crystal, space group, system, method, remark, result
Cu₃NiAl₄, Im3̄m, -, EAM (force field), -, highest zone-center phonon frequency of the computed cell 310.6 cm-1; mixing energy relative to NiAl and CuAl in the Pm3̄m structure 1.598 meV atom⁻¹
hexagonal GeSb2Te4, R-3m, "(10-11) surface, 11.2 Å film", r²SCAN, doubtful: it includes the strain energy of another functional's geometry, γ_surf 0.21 J/m²